{"compound": "antiperovskite SnSc3C", "method": "r²SCAN+rVV10", "incompressibility [GPa]": 110}
{"compound": "EuBaF5", "space_group": "C2/c, No. 15", "method": "r²SCAN", "incompressibility [GPa]": 73}
{"compound": "cubic spinel Cr2CdO4", "method": "r²SCAN+U", "incompressibility [GPa]": 186}
{"compound": "Ag2CaTe2", "space_group": "P-3m1, No. 164", "method": "r²SCAN+rVV10", "incompressibility [GPa]": 49}
{"compound": "KTmHgS3", "space_group": "Cmcm", "method": "r²SCAN+rVV10", "incompressibility [GPa]": 33}
{"compound": "GaAu3U2", "space_group": "C2/c, No. 15", "method": "r²SCAN", "incompressibility [GPa]": 76}
{"compound": "CuK5O2S", "space_group": "P4/mmm, No. 123", "method": "r²SCAN+rVV10", "incompressibility [GPa]": 30}
{"compound": "Ti2VIn", "space_group": "P4/mmm", "method": "r²SCAN+rVV10", "incompressibility [GPa]": 117}
{"compound": "Gd5Te7", "space_group": "C2/m", "method": "r²SCAN", "incompressibility [GPa]": 34}
{"compound": "TiIn20Au3Se32", "space_group": "Fmm2, No. 42", "method": "r²SCAN+rVV10", "incompressibility [GPa]": 31}
{"compound": "InSbTe", "space_group": "Pnma, No. 62", "method": "r²SCAN+rVV10", "incompressibility [GPa]": 25}
{"compound": "CrPb2O5", "space_group": "C2/m, No. 12", "method": "r²SCAN", "incompressibility [GPa]": 41}